Q: What does PET-OMAD-S+D3(BJ) (machine-learned potential) give for a two-dimensional crystal of rhombohedral ordered InSe0.5S0.5 in R3m, rhombohedral (4-layer)?
A: The cleaving energy is 0.5 J/m^2.

Q: What does rev-vdW-DF2 give for a two-dimensional crystal of rhombohedral CrPI in R3m, rhombohedral (2-layer)?
A: The cleaving energy is 0.4 J/m^2.

Q: What does PET-OMat-S+D3(BJ) (machine-learned potential) give for a two-dimensional crystal of rhombohedral ordered GaTe0.5S0.5 in R3m, rhombohedral (2-layer)?
A: The cleaving energy is 0.3 J/m^2.

Task: estimate the PET-MAD-S 1.6+D3(BJ) (machine-learned potential) result for a two-dimensional crystal of tetragonal copper(I) iodide (5-layer).
Answer: cleaving energy 0.3 J/m^2